DFT results

hexagonal BN, B antisite on the N site complexed with Al substituting for B, at the measured lattice, charge -2, atom: Al with 2 N at 1.77 Å and 1 B at 1.88 Å, part of the defect | DFT-r2SCAN | ground-state q$_{Bader}$(Al): 2.29 e
pyridine adsorbed on bare β-Si3N4(10-10), undissociated, 0.76 molecules/nm² | r2SCAN+rVV10 (remark: the gap nearly closes, so it's sensitive to the cell and method; a bond of the surface opens) | shortest bond from adsorbate N to surface Si: 1.86 angstrom | largest adsorption-induced change in C-N bond length: 0.015 angstrom | maximum adsorption-induced C–C bond length change: -0.012 angstrom
gas-phase addition MoO2Cl2 + SiH3N(CH3)2 → MoO(N(CH3)2)(SiH3O)Cl2 | PBE0-D3(BJ)//ωB97X-D3(BJ) (remark: not checked against measurements) | enthalpy change of the reaction at 298 K: -81.2 kJ mol⁻¹
bare GaN(10-10), ordered monolayer of the carboxylic acid C8H8O2 (R-COOH → RCOO* + H*, R = benzyl, H* on a surface anion), 4.06 molecules per nm², 2 per cell | rev-vdW-DF2 | average number of bonds formed with the substrate: 1.5 per molecule | mean d(O_mol–Ga_surf): 1.95 angstrom
solid Bi2(Et)4Te, crystalline molecular solid of P43212 symmetry, 4 formula units per primitive unit cell | rev-vdW-DF2 | ρ: 3.121 g/cm3 | lattice constant a: 9.960 Å | lattice constant c: 14.197 Å | lowest optical phonon frequency at Γ: 19 cm-1
Pca2_1 ZrO$_2$(111) ferroelectric capacitor with Pd(111) electrodes under short-circuit boundary conditions, 6 cation layers, mismatch taken up by straining the fcc Pd, abrupt interfaces, no domain walls, P = 0 taken at cubic fluorite | LDA on r2SCAN+rVV10 geometries (remark: not checked against measurements) | E$_z$ in the film (+z along the out-of-plane polarization): -1.0 MV/cm
the reaction CHC* → C2* + H* on Al/Rh-terminated RhAl(110) precovered with 15.8 Al per nm², 1.01 nm² cell | r2SCAN+rVV10//rev-vdW-DF2 (remark: not checked against measurements; the surface itself rearranges; an adsorbed state may be short-lived) | ΔE$_{rxn}$ (species adsorbed separately): 0.67 eV
Mo (Im-3m), cleavage through a sheet of Ca on Mo sites in the (100) plane, 2.52 Ca per nm² or 1 per 4 primitive cells of the plane, neutral cell, cut between atomic planes 1.58 Å apart | PBEsol on rescaled r2SCAN geometries (remark: the same calculation in r2SCAN missed its lab check; may be of another magnetic state) | change in relaxed work of separation per Ca atom (bulk-to-surface segregation energy, negative if embrittling): -4.52 eV | relaxed (W$_{sep}$ − W$_{sep}$,pure)/W$_{sep}$,pure: -26.1 %
a-In-Zn-O (cation ratio In:Zn = 1:5), Zn atom (bonded to 4 O; 3.69 Å from the defect) at interstitial H (charge -1; as a hydroxyl; nearest metals Zn at 2.4 Å, Zn at 2.4 Å, Zn at 2.6 Å, Zn at 2.8 Å and In at 2.9 Å) | DFT-r2SCAN (remark: such values missed their lab check; a learned potential made the glass; it may ionize in a larger cell; metals trap two of the electrons, and in HSE06 such forms are almost never as stable as charge +1; the sign means little, as η is near 1) | QCC C_Q for Zn-67: -18.1 MHz | quadrupole asymmetry parameter η: 0.94
isolated Nb adatom on the bare InAs(110) surface | DFT-PBEsol (remark: the same calculation in r2SCAN+rVV10 missed its lab check on barriers; the adatom is metastable, as it's lower once it enters or rearranges the surface; it may sink or react before it hops; it lies within the top layers, so is no ordinary adatom; functionals disagree on its spin) | E$_d$ (hopping, easiest direction): 0.877 eV
AlN (aluminum nitride), C substituting for N complexed with B substituting for Al, charge -1, Cs symmetry, local vibrational mode: the only one, shared by the defect's B and C | DFT-r2SCAN (remark: may lie within the host's longitudinal optical band) | ¹²C→¹³C isotope shift of the harmonic frequency for the defect's C atom: -12.8 cm-1 | harmonic vibrational frequency shift on substituting ¹⁰B for the defect's ¹¹B: 17.2 cm-1
model structure 2 for the SiO$_2$-on-Si(111) system, Si atom (bonded to 3 Si at 2.33 Å; 0.0 Å from the defect's centre; 1.1 Å into the Si from the interface) at a Si dangling bond (backed by three Si, a centre of the Pb family) (charge 0; spin moment 1 μB; 1.1 Å into the Si from the interface) in a stack | DFT-HSE06 (remark: one small model of the interface) | silicon partial atomic charge (IAO scheme, ground state): -0.01 e
vacuum-separated ZrO$_2$ (001) slab containing 6 cation layers and constructed from the monoclinic structure (space group P21/c), Lu-doped on Zr sites in a 2×1 cell, 2 Lu and 1 O vacancy per 54 Å² cell, bare, dopants in the outermost cation layer | r2SCAN on r2SCAN+rVV10 geometries (remark: not checked against measurements) | energy of solution of Lu from cubic bixbyite Lu$_2$O$_3$, releasing monoclinic ZrO$_2$: 0.175 eV per Lu | change in vacuum-level discontinuity on dopant incorporation (surface near the dopants minus remote surface): -0.89 eV
OH-terminated m-ZrO$_2$(001) (7.5 bridging OH nm⁻²), surface O atom (bonded to 2 Zr, and to Ta of the adsorbate; level with the adsorbate-free surface's top heavy atom; one of 2 alike) beside the adsorbed product of the step O-H* + Ta(NMe2)5 → O-Ta(NMe2)4* + HNMe2, at a coverage of 0.93/nm² | HSE06 ΔSCF on r2SCAN+rVV10 geometries (remark: its lab check passed, but had no case like this; the product may have lower forms) | O 1s core ionization energy (relative to the vacuum level of the surface with no adsorbate, calibrated using one experimental peak): 534.75 eV | O 1s CLS relative to the substrate component: -0.30 eV
Ti$_5$Si$_3$ (titanium silicide) (No. 193), migration of the C interstitial, in the direction of most rapid transport, [001] | r2SCAN + harmonic transition-state theory (remark: not checked against measurements; a lower path may have been missed) | common logarithm of the diffusion constant in m² s⁻¹ at 100 °C: -53.4 | common logarithm of the diffusion constant in m² s⁻¹ at 400 °C: -32.3 | common logarithm of the diffusion constant in m² s⁻¹ at 800 °C: -22.6 | diffusion E$_a$ (local Arrhenius slope, 400 °C): 3.50 eV | log10 of the diffusion pre-exponential factor D$_0$ (m²/s) at 400 °C: -6.1
amorphous InGaZnO_x (In/Ga/Zn molar ratio 5/1/6), In atom (bonded to 6 O at 2.10 to 2.27 Å), quenched, defect-free, sample ID 6 | HSE06 on r2SCAN geometries (remark: such values missed their lab check, which had only other elements; a learned potential made the glass) | ¹¹⁵In quadrupolar coupling constant C_Q: -68 MHz
the aqueous oxidation of the Si-Si bond of SiF-Si at a corner of a ten-atom cage cut from silicon and capped with H, as on a (111) face (a cluster model of silicon) by H2O2 with F⁻, 3 further explicit waters, etchant at 1 mol/L, its parts already together, multistep oxidation | PBE0-D3(BJ)/SMD//B3LYP-D4 (remark: this method missed its lab check) | maximum Gibbs energy rise from the reactants or any minimum to a later transition state at 25 °C: 69.0 kJ mol⁻¹ | log10 of the Eyring rate constant per bond (s⁻¹) at 25 °C and 1 M preassociated etchant: 0.7
amorphous InGaZnO_x (In/Ga/Zn molar ratio 2/1/1), O atom (bonded to 2 In, 1 Ga and 1 Zn; 2.60 Å from the defect) at an O vacancy (charge +2; the missing O was bonded to 3 In and 1 Ga; nearest metals In at 2.2 Å, In at 2.3 Å, Ga at 2.4 Å, In at 2.5 Å and In at 3.3 Å) | LAK on r2SCAN geometries (remark: such values missed their lab check; a learned potential made the glass) | ¹⁷O quadrupolar coupling constant C_Q: -3.23 MHz
wurtzite-phase AlN (0001) layer between two grounded Ru (0001) contacts, film of 16 cation planes, hcp Ru strained in-plane to the film, abrupt interfaces and a single domain | RPBE on r2SCAN+rVV10 geometries (remark: not checked against measurements; sensitive to the k-mesh) | E$_z$ in the film (+z along the out-of-plane polarization): 0.4 MV/cm
reactant complex of the gas-phase oxidative addition Ir(hfac)(CO) + N2H4 → Ir(hfac)(NH2)2(CO), singlet; hfac: hexafluoroacetylacetonate | PW6B95-D3(BJ)//ωB97X-D3(BJ) (remark: not checked against measurements) | relative enthalpy at 298 K (vs. separated reactants): -221.9 kJ mol⁻¹
interstitial O near the interface of Al2O3 on As-terminated In0.5Ga0.5As(001), 2.9 Å into the amorphous Al2O3 from interface 1, the upper As-terminated (001) face of In0.5Ga0.5As against Al2O3, bonded to 3 Al at charge -2, Fermi level at the VBM of In0.5Ga0.5As, against O2 molecules | HISS (remark: one site in one model; includes a wider rearrangement of the stack; the defect moves or rebonds away from this site; not converged with the cell's size; not checked against measurements) | E$_f$ (q = -2): -2.29 eV
surface step N$_2$H$_4$* + Cl* → NH$_2$NH* + HCl* on an Rh(211) slab carrying 5.6 preadsorbed Cl atoms per nm², supercell area of 1.07 nm² | optB88-vdW//rev-vdW-DF2 (remark: not checked against measurements) | ΔE$_{rxn}$ (species adsorbed separately): 0.76 eV
amorphous InGaZnO4 with 6.9 OH per nm², band of the Si-H stretch of SiH3 bonded to O (the 2nd highest in wavenumber of 3 such; one mode per cell) at the reacting site before the step O-SiH3* + H2O → O-SiH2(OH)* + H2 (earlier: SiH3(NiPr2) binds at O-H and loses NiPr2 as HNiPr2), 1.2 nm² cell | r2SCAN+rVV10 (remark: one small patch, and a learned potential made the glass) | mean length of the bonds involved in the stretch: 1.493 angstrom | Cartesian force constant of the bonded pair projected onto the bond axis: 15.6 eV/Å²
Si-terminated ZrSi$_2$(021) with subsurface interstitial H, with c < a < b, 1.6 hydrogen atoms per square nanometre, lowest-energy site from 2.58 to 5.16 Å beneath the surface | rev-vdW-DF2 (remark: this method missed its lab check on pure metals) | H solution energy relative to half a gas-phase H$_2$ molecule (negative if exothermic): 0.65 eV | energy relative to the H adatom: 1.13 eV
bare Cu(100), N atom (in FN; bonded to F, and to 4 Cu of the surface) of reacted NF3 (split into FN (on Cu) and 2 × F (on Cu)), coverage 0.99 per nm² | r2SCAN on r2SCAN+rVV10 geometries (remark: other products may be lower) | Bader atomic charge q(N) in the electronic ground state: -0.55 e | net Bader charge of the core-ionized nitrogen atom, core-hole charge included: -0.60 e | increase in the adsorbate's Bader electron population with the core hole (an overestimate of the charge transfer): 0.93
CuZn (Pm-3m), in shear on (112) along [-1-11], other stresses relaxed | DFT-r2SCAN | stiffness of the softest long-wavelength acoustic mode at a shear strain of 5.2%: 7.7 GPa
gas-phase ligand exchange NiH(tmeda)Cl + SiH4 → NiH2(tmeda) + SiH3Cl, tmeda: tetramethylethylenediamine | collision-limit rate theory on ωB97M-V//ωB97X-D3(BJ) (remark: not checked against measurements; no saddle was found, and the real rate may be far lower; a ground state's spin is unsure; needs a change of spin, so may be far slower; a second search found a slower path, over a saddle) | log10 of the upper limit to the high-pressure rate constant (cm³ molecule⁻¹ s⁻¹) for the triplet pathway at 100 °C: -18.3 | log10 of the upper limit to the high-pressure rate constant (cm³ molecule⁻¹ s⁻¹) for the triplet pathway at 200 °C: -16.4 | log10 of the upper limit to the high-pressure rate constant (cm³ molecule⁻¹ s⁻¹) for the triplet pathway at 300 °C: -15.2 | log10 of the upper limit to the high-pressure rate constant (cm³ molecule⁻¹ s⁻¹) for the triplet pathway at 400 °C: -14.3
ZnO (zinc oxide), Mn substituting for Zn, charge state 0, 5 unpaired spins, defect concentration 1e20 cm⁻³ | HSE06 (partly with r2SCAN force constants) + T-matrix and Boltzmann transport (remark: the same calculation in r2SCAN missed its lab check; leaves out scattering by the defect's spin or reorientation) | mean phonon-defect scattering rate at 1.5 THz (mass perturbation only): 0.021 ns⁻¹ | mean phonon-defect scattering rate at 2 THz (mass perturbation only): 0.073 ns⁻¹ | mean phonon-defect scattering rate at 3 THz (mass perturbation only): 0.89 ns⁻¹ | mean phonon-defect scattering rate at 4 THz (mass perturbation only): 2.1 ns⁻¹
bare In0.5Ga0.5As(110), surface Ga atom (bonded to 3 As, and to Cl of the adsorbate; 0.6 Å below the adsorbate-free surface's top heavy atom) beside intact adsorbed HfCl4, coverage 0.69 per nm² | PBEsol ΔSCF on r2SCAN+rVV10 geometries (remark: its lab check passed, but had no case like this; the alloy is an ordered stand-in; its calibration, in a metal, may not carry over) | Ga 2p3/2 core ionization energy (relative to the vacuum level of the surface with no adsorbate, calibrated using one experimental peak): 1121.66 eV
rutile SnO2 (P42/mnm), Sc on Sn's site, charge 0, spin 1/2, about Cs symmetry, nucleus: Sn with 6 O at 2.01 to 2.18 Å, 2.18 Å from the atom with the most spin | r2SCAN on HSE06 geometries (remark: the isotropic part lacks core polarization) | isotropic component of the tin-119 hyperfine tensor: 122 MHz | anisotropic part (A∥ − a)/2 of the ¹¹⁹Sn hyperfine interaction: 4.89 MHz
bare Ti(0001), C atom (in CHO2; bonded to H and 2 O, and to 2 Ti of the surface) of reacted HCOOH (split into CHO2 (on Ti) and H (on Ti)), coverage 0.84 per nm² | r2SCAN ΔSCF on r2SCAN+rVV10 geometries (remark: not checked against measurements; other products may be lower) | C 1s CLS after adding the surface's pre-adsorption work function (ref. C bonded to H and 2 O in HCOOH gas): -4.27 eV | initial-state part of the C 1s shift (relative to C bonded to H and 2 O in gaseous HCOOH, after adding the adsorbate-free surface's work function): 0.03 eV | final-state (screening) part of the C 1s shift (relative to C bonded to H and 2 O in gaseous HCOOH, after adding the adsorbate-free surface's work function): -4.30 eV
amorphous InGaZnO_x (In/Ga/Zn molar ratio 5/1/3), O atom (bonded to 3 In; 3.23 Å from the defect) at an O vacancy holding one H (charge +1; as H on metal; the missing O was bonded to 4 In; nearest metals In at 2.0 Å, In at 2.0 Å, In at 2.3 Å, In at 3.6 Å and In at 3.6 Å) | DFT-r2SCAN (remark: such values missed their lab check; a learned potential made the glass) | ¹⁷O quadrupolar coupling constant C_Q: 5.10 MHz | quadrupole asymmetry parameter η: 0.51